Computed values

clean Ru(0001), reaction C3H8ClSi* + H2O → SiMe3Cl + OH* at a full inhibitor layer of chlorotrimethylsilane (bound by SiMe3Cl → SiC3H8Cl* + ½ H2; 2.5 per nm²), 1.57 nm² cell
functional: optB88-vdW//r2SCAN+rVV10
remark: r2SCAN+rVV10 missed its lab check on layers' densities and losses; a barrierless path may exist; a higher saddle may lie on the way; includes a rearrangement of the surface; other bonds change too; some of the layer's molecules broke further as it was packed
activation barrier (from the adsorbed state): 0.50 eV

bare TiN(100), reaction Ru(EtCp)(NC4H4) → C11H12NRu* + H* (by C-H scission, on the surface's metal atoms; Ru(EtCp)(NC4H4) = (ethylcyclopentadienyl)(pyrrolyl)ruthenium) at a full inhibitor layer of acetic acid (bound by AcOH → C2H3O2* + ½ H2; 5.6 per nm²), less one molecule per cell,, 1.78 nm² cell
functional: r2SCAN+rVV10
remark: not checked against measurements; from a constrained structure, not a true saddle; its electronic state is in doubt
activation barrier (from the adsorbed state): 1.69 eV

F-terminated amorphous SiO2 (4.1 F nm⁻²), reaction MoOCl4 → MoOCl4* (with its Mo=O added across a bond of the surface's Si, which opens), 1.45 nm² cell
functional: rev-vdW-DF2//r2SCAN+rVV10
remark: r2SCAN+rVV10 missed its lab check on barriers; a higher saddle may lie on the way; one patch of a glass that a learned potential made; the slab has a lower form
activation barrier (from the adsorbed state): 1.26 eV
transition-state energy (relative to the separated reactants): 0.71 eV

bare amorphous HfO2, reaction Hf(OtBu)4 → Hf(OtBu)3* + OtBu* (Hf(OtBu)4 = tetrakis(tert-butoxo)hafnium), 1.19 nm² cell
functional: optB88-vdW//r2SCAN+rVV10
remark: r2SCAN+rVV10 missed its lab check on barriers; crowded by its periodic images; one patch of a glass that a learned potential made
activation barrier (from the adsorbed state): 0.43 eV
transition-state energy (relative to the separated reactants): -3.24 eV